Computed values

rev-vdW-DF2 predicts that the Sc_Al defect 2.1 Å beneath the Al/Ni-terminated (110) surface of NiAl (remark: this method missed its lab check on pure metals) has an energy to replace one aluminum atom with scandium using the elemental solids as reservoirs of 0.35 eV and an E_seg (vs. equivalent site 4.2 Å deep, negative when this site is preferred) of -0.12 eV.
HSE06 gives Cu_{Zn} in wurtzite zinc oxide (charge 0, spin 1/2, about Cs symmetry, nucleus: O with 1 Cu at 1.89 Å and 3 Zn at 1.99 Å, 1.89 Å from the atom with the most spin) (remark: its structure isn't quite that of the measured centre) a p-projected spin magnetization within the atom's PAW sphere of 0.082 electrons.
HSE06 gives S_{N} in beta-silicon nitride (space group P6_3/m, hexagonal) (charge -2, spin 1/2, on the N site with 3 Si at a mean 1.74 Å, about C1 symmetry, nucleus: N with 3 Si at 1.71 to 1.80 Å, 1.8 Å from the atom with the most spin) (remark: this charge is never the stable one) an a_iso(¹⁴N) of 44.5 MHz, a dipolar hyperfine coupling T of ¹⁴N (A∥ = A_iso + 2T) of 3.03 MHz, a ¹⁴N nuclear quadrupole coupling constant of -2.37 MHz, an asymmetry parameter η of 0.11, a Voronoi atomic spin population ρ of 0.075 electrons and an atomic s spin population ρs (PAW sphere) of 0.014 electrons.
ωB97M-V//ωB97X-D3(BJ) predicts that the gas-phase dissociative ionization e⁻ + Mo(NtBu)Br2 → MoBr2 + NtBu⁺ (rearranged) + 2 e⁻ (remark: not checked against measurements) has a thermodynamic threshold energy at 0 K of 10.79 eV.
RPBE on r2SCAN geometries gives Ru substituting for Ti in amorphous Ti42Si8N50 (mean over sites) (remark: not checked against measurements; a learned potential made the glass) a site-substitution energy against elemental bulk Ru and Ti of 2.63 eV.
HSE06 gives interstitial Ti in monoclinic HfO2 (space group P21/c) (charge -1, spin 1/2, about C1 symmetry, nucleus: Hf with 7 O at 2.10 to 2.28 Å and 1 Ti at 2.58 Å, 2.58 Å from the atom with the most spin) (remark: hardly checked against measurements for such a metal; the orbital term is left out, and may be large; the isotropic part lacks core polarization) a Hf-177 isotropic HFCC of 81.9 MHz and an axial part (A∥ − A_iso)/2 of the ¹⁷⁷Hf hyperfine tensor of 11.6 MHz.
r2SCAN + T-matrix and Boltzmann transport predicts that In_{C} in 4H-silicon carbide (4H polytype, hexagonal (h) C site, charge +2, 3 unpaired electrons, no free-carrier scattering, 1e20 defects/cm³, averaged over directions) (remark: this method missed its lab check on dopants that give free carriers; the defect's scattering is probably a little low; leaves out scattering by the defect's spin or reorientation) has a LTC at 300 K with the defect modelled solely by changes in interatomic force constants of 214 W m-1 K-1.
ωB97M-V//PBE0-D3(BJ) gives the gas-phase reaction GeHI3 → GeHI2 + I a BDE_298 of 229.7 kJ mol⁻¹, a Gibbs free energy of reaction at 298 K and 1 bar of 186 kJ mol⁻¹, a Gibbs free energy of reaction at 500 K and 1 bar of 155 kJ mol⁻¹ and a Gibbs free energy of reaction at 700 K and 1 bar of 124 kJ mol⁻¹.
RPBE//rev-vdW-DF2 gives Mo(HN(CH3)2)N adsorbed on Mo/N-terminated β-Mo2N(001) (remark: the same calculation in rev-vdW-DF2 missed its lab check; the program warned about an electronic state) an E_form using solid Mo and CH4, NH3 and H2 gases as references of 2.90 eV.
PBEsol ΔSCF on r2SCAN+rVV10 geometries gives a surface Al atom (bonded to 9 Al, and to O of the adsorbate; level with the adsorbate-free surface's top heavy atom; one of 4 alike) beside reacted O2 (split into 2 × O (on Al)) on adsorbate-free Al(111) (coverage 0.91 per nm²) (remark: its lab check passed, but had no case like this; other products may be lower) an Al 2p3/2 core-level binding energy relative to EF (calibrated against one experimental peak) of 73.07 eV and an aluminum 2p3/2 core-electron binding energy shift (ΔCEBE) from the same level in the substrate of 0.43 eV.
transition-state theory on r2SCAN+rVV10 predicts that tricarbonyl(trimethylenemethane)ruthenium adsorbed on a full inhibitor layer of butylphosphonic acid (bound by BuPO3H2 + OH* → PC4H10O3* + H2O; 1.4 per nm²), less one molecule per cell, on amorphous WO3 with 4.1 OH per nm² (a model of tungsten's native oxide) (1.46 nm² cell, gas at 10 Pa) (remark: not checked against measurements; one patch of a glass that a learned potential made; with estimated vibrations) has a log₁₀ of the equilibrium fractional surface coverage of the undissociated molecule at 250 °C, reactions excluded of -7.2.
HSE06-D3(BJ)//r2SCAN+rVV10 predicts that the etch step (*O)2SiF2 + FNO(g) → (*O)SiF3 + *ONO (FNO breaking the Si-O back bond) on amorphous SiO2 with 4.1 F per nm² (at the Si that starts bonded to F at 1.56, F at 1.58, O at 1.60 and O at 1.61 Å, whose 1.61 Å bond breaks, 1.45 nm² cell) (remark: one edge is a state of the slab's back; one patch of a glass that a learned potential made; one site of one small amorphous model; the surface is metastable, as it has a lower form) has a calculated band gap of the thin slab before the reaction step, including surface states of 7.63 eV, a vacuum-referenced highest occupied eigenvalue of the slab prior to the step of -9.82 eV, a vacuum-referenced lowest unoccupied eigenvalue of the slab prior to the step of -2.19 eV and a calculated HOMO–LUMO gap of the thin slab with the reaction products adsorbed, including surface states of 4.89 eV.
r2SCAN on r2SCAN+rVV10 geometries gives a β-Ga2O3(100) slab in vacuum (6 cation layers, bulk space group C2/m) (indexed on a 12.2 × 3.0 × 5.8 Å cell, bare) (remark: not checked against measurements) a surface energy σ (mean of both faces) of 0.67 J m⁻², an energy relative to the bulk β (C2/m) phase of 123.9 meV per cation and a magnitude of the vacuum-level step across the film of 0.00 eV.
CCSD(T)//ωB97X-D3(BJ) predicts that the gas-phase dissociative electron attachment e⁻ + AlHEt2 → AlHEt⁻ + C2H5 (remark: not checked against measurements) has a thermodynamic threshold energy at 0 K of 2.21 eV.
RPBE gives Re_{W} in tungsten (W) (space group Im-3m, cubic) (remark: the same calculation in PBEsol missed its lab check) an isotropic elastic dipole (positive for lattice expansion) of -2.1 eV.
harmonic transition-state theory on r2SCAN+rVV10//rev-vdW-DF2 gives CN* ⟶ C* + N* on NbSi2(10-12) with Si termination (remark: the same calculation in rev-vdW-DF2 missed its lab check on barriers; the surface itself rearranges; a much lower path may exist) a log10 kf(200 °C) in s⁻¹ of -2.8, a log10 kf(300 °C) in s⁻¹ of 0.0, a log10 kf(400 °C) in s⁻¹ of 2.0 and a log10 of the reverse rate coefficient in s⁻¹ per surface site at 300 °C, for unit coverages of the reacting species of -4.4.
transition-state theory on rev-vdW-DF2//r2SCAN+rVV10 gives the reaction Mo(NMe2)4 → Mo(NMe2)3* + NMe2* (Mo(NMe2)4 = tetrakis(dimethylamido)molybdenum) at a full inhibitor layer of aniline (bound by aniline → C6H6N* + ½ H2; 2.6 per nm²), less one molecule per cell, on clean molybdenum (110) surface (1.54 nm² cell, gas at 10 Pa) (remark: not checked against measurements; an unconfirmed saddle; its electronic state is in doubt; the product can fall back, so it assumes a further step that takes 1 s; with estimated vibrations) a log₁₀ of the net reaction rate per surface site (s⁻¹) at 150 °C, side reactions ignored of -12.6, a log₁₀ of the net reaction rate per surface site (s⁻¹) at 250 °C, side reactions ignored of -13.5 and a log₁₀ of the net reaction rate per surface site (s⁻¹) at 350 °C, side reactions ignored of -14.1.
B2GP-PLYP-D3(BJ)//ωB97X-D3(BJ) predicts that Si(SiCl3)Cl2⁺ formation from gas-phase Si2Cl6 (e⁻ + Si2Cl6 → Si(SiCl3)Cl2⁺ + Cl + 2e⁻) (remark: not checked against measurements) has a thermodynamic threshold energy at 0 K of 12.05 eV.
PBEsol predicts that adsorbed atomic O on the (111) surface of Rh (space group Fm-3m) (unreconstructed, with the A step (close-packed, with a square microfacet), on the vicinal (557) surface with terraces 13.1 Å wide, one O per 8.0 Å of step, with O in the terrace's middle, bonded to 1 Rh of the terrace) has a height relative to the unrelaxed terrace of 1.81 Å and a minimum O-Rh distance of 1.74 Å.
r2SCAN gives an O atom (bonded to 2 Ga and 1 Zn; 2.61 Å from the defect) at an O vacancy (charge 0; the missing O was bonded to 1 In and 2 Ga; nearest metals Ga at 1.3 Å, Ga at 1.7 Å, In at 2.5 Å, Ga at 3.1 Å and Ga at 3.4 Å) in In-Ga-Zn oxide (amorphous, 1:4:1 metal atomic ratio) (remark: such values missed their lab check; a learned potential made the glass) a ¹⁷O NMR quadrupolar coupling parameter C_Q of 6.11 MHz and an electric field gradient asymmetry parameter of 0.37.
harmonic transition-state theory on RPBE//rev-vdW-DF2 gives scission of CoCl* into Co* and Cl* on a CoAl(110) surface exposing both Al and Co (remark: the program warned about an electronic state) a log10 kf(200 °C) in s⁻¹ of 4.2, a log10 kf(300 °C) in s⁻¹ of 5.6 and a log10 kf(400 °C) in s⁻¹ of 6.6.
r2SCAN+rVV10 with HSE06 band edges + a polaron self-interaction correction gives interstitial F in h-BN (space group P63/mmc) (remark: a lower state may be missing; the host's gap may be too narrow) a (0/−) charge transition level above the VBM of 1.42 eV and a (0/−) charge transition level below the CBM of 4.09 eV.
PW6B95-D3(BJ)//ωB97X-D3(BJ) gives the vapor-phase ligand metathesis of Ga(C2H5)3 with SiH2Cl2 giving Ga(C2H5)2Cl and SiH2ClCH2CH3 (remark: not checked against measurements) a H(products) − H(reactants) at 298 K of -74.6 kJ mol⁻¹.
r2SCAN predicts that an O atom (bonded to 1 Ga and 3 Zn; 3.40 Å from the defect) at interstitial H (charge +1; as a hydroxyl; nearest metals Zn at 2.4 Å, Zn at 2.4 Å, Zn at 2.5 Å, Zn at 2.7 Å and Zn at 2.8 Å) in In-Ga-Zn oxide (amorphous, 1:1:4 metal atomic ratio) (remark: such values missed their lab check; a learned potential made the glass) has a ¹⁷O NMR quadrupolar coupling parameter C_Q of -3.94 MHz and an electric field gradient asymmetry parameter of 0.18.
r2SCAN-D4//ωB97X-D3(BJ) predicts that dissociative electron attachment to gas-phase SnF2Cl yielding SnFCl⁻ + F (remark: not checked against measurements) has a thermodynamic threshold energy at 0 K of 1.52 eV.
r2SCAN gives an O atom (bonded to 1 In, 2 Ga and 1 Zn; 3.85 Å from the defect) at interstitial H (charge +1; as a hydroxyl; nearest metals Zn at 2.5 Å, Zn at 2.6 Å, Ga at 2.7 Å, In at 2.7 Å and In at 2.9 Å) in In-Ga-Zn oxide (amorphous, 2:2:1 metal atomic ratio) (remark: such values missed their lab check; a learned potential made the glass) a ¹⁷O NMR quadrupolar coupling parameter C_Q of 1.32 MHz and an electric field gradient asymmetry parameter of 0.87.
DD-PBE0 predicts that an interstitial O2 molecule in amorphous Ga-Zn oxide (Ga:Zn = 2:1) (at a site beside a void where it rests at charge 0 as a triplet O2 molecule, with O bonded to no metal, and O bonded to Zn at 2.49 Å) (remark: a learned potential made the glass; not checked against measurements, and a related check on crystals missed; one site in one model) has a (0/2−) charge transition level below the CBM of 2.09 eV, a (0/−) charge transition level below the CBM of 2.20 eV and a (−/2−) charge transition level below the CBM of 1.98 eV.
In experiments on MoSi2 (I4/mmm), the work function is 4.73 eV. r2SCAN predicts that the (111) surface of MoSi2 (space group I4/mmm) (C11b structure, 16.3 Å slab, relaxed in the 1×1 cell, cut between atomic planes 0.37 Å apart, with Si outermost on both sides) has a work function φ of 4.46 eV.
PBE0-D3(BJ)//ωB97X-D3(BJ) gives the gas-phase dissociation BCl2 → BCl + Cl (remark: not checked against measurements) a dissociation energy at 0 K of 3.77 eV.
harmonic transition-state theory on optB88-vdW//rev-vdW-DF2 predicts that the reaction cyclo[CH(SiH2)CHCHCHCH]* → cyclo[CH(SiH)CHCHCHCH]* + H* on Ni/Si-terminated NiSi(111) (remark: the same calculation in rev-vdW-DF2 missed its lab check on barriers; the surface itself rearranges; a lower path, on which other bonds change too, may exist) has a log10 kf(200 °C) in s⁻¹ of 7.4, a log10 kf(300 °C) in s⁻¹ of 8.3, a log10 kf(400 °C) in s⁻¹ of 9.0 and a log10 of the reverse rate coefficient in s⁻¹ per surface site at 300 °C, for unit coverages of the reacting species of 6.0.
RPBE on r2SCAN+rVV10 geometries predicts that tetragonal (P4mm) KNbO3(001) sandwiched between short-circuited Ir(001) electrodes (17 cation planes thick, ending in KO, fcc Ir strained to fit the film, abrupt single-domain model) (remark: the same calculation in r2SCAN+rVV10 missed its lab check; carriers spilled into the film in r2SCAN+rVV10, so barriers and fields reflect a pinned band edge, not the interface; includes any change in the interface's bonding) has a change in electron Schottky barrier height on polarization reversal (P away from minus toward the electrode) of 0.49 eV.
RPBE at r2SCAN's lattice predicts that a nearest-neighbor F_{i}–H_{i} pair in m-zirconia (charge 0, C1 symmetry, local vibrational mode: the highest of 2, mainly a stretch of O-H) (remark: the structure may be metastable in r2SCAN) has a wave number within the harmonic approximation of 3529 cm^-1.